Calculated properties

* rearranged form of amorphous HfO2 with F, then modified (O replaced by 2 F: 3.3 per nm²), recoil ejection of HfF5 from the surface, kick along the outward normal to the group HfF5 as a whole with ligands that it shared with its neighbours, which has 1 Hf-O, 1 Hf-F and 4 F-Hf bonds to the surface and whose Hf lies 2.21 Å below the highest atom, 1.19 nm² cell at 0 K: r²SCAN molecular dynamics (remark: not checked against measurements; a learned potential made the glass) estimated outward kinetic energy of the ejected HfF5 after a recoil of 16.87 eV 1.02 eV, estimated outward kinetic energy of the ejected HfF5 after a recoil of 20.69 eV 5.05 eV
* amorphous In-Ga-O with In:Ga = 1:2, H atom (neighbours Ga at 1.55 Å (which has 3 O); nearest O at 2.48 and 2.65 Å) at an O vacancy holding two H (charge 0; as two H on metals; the missing O was bonded to 2 Ga; nearest metals Ga at 1.7 Å, Ga at 1.9 Å, Ga at 2.6 Å, In at 3.4 Å and In at 3.5 Å): HSE06 on r²SCAN geometries (remark: such values missed their lab check, which had only other elements; a learned potential made the glass; includes a lasting rearrangement of the glass) quadrupolar coupling C_Q(²H) 0.083 MHz, EFG asymmetry parameter η 0.10
* amorphous In-Ga-Zn oxide (In:Ga:Zn = 1:4:1), Ga atom (neighbours O at 1.81, 1.85 and 1.86 Å; H at 1.62 Å; nearest metal Ga at 2.95 Å; 1.62 Å from the defect) at an O vacancy holding two H (charge 0; as two H on metals; the missing O was bonded to 3 Ga and 1 Zn; nearest metals Ga at 1.7 Å, Ga at 2.0 Å, Ga at 2.4 Å, Zn at 2.7 Å and Ga at 3.5 Å): DFT-r2SCAN (remark: not checked against measurements; a learned potential made the glass; with the core hole its sign may differ) initial-state chemical shift of the Ga 1s binding energy from its mean in the defect-free film 0.20 eV, defect-induced initial-state shift in the Ga 1s binding energy of the same atom 0.28 eV
* near-interface Hf-O bond (regular, non-defective) in the HfSiO4/Si(001) stack, 1.4 Å into the amorphous HfSiO4 from interface 1, the upper (001) face of Si against HfSiO4, total charge 0, reaction: Hf-O + H2O → Hf-OH + H-O: r²SCAN+rVV10 (remark: one path at one site in one model; the bonds that change differ from those named; not checked against measurements) energy of the initial state with respect to the neutral site plus free H2O -0.55 eV, TS energy referenced to the separated reactants, neutral site and gas-phase H2O 1.24 eV, energy of the final state with respect to the neutral site plus free H2O 0.69 eV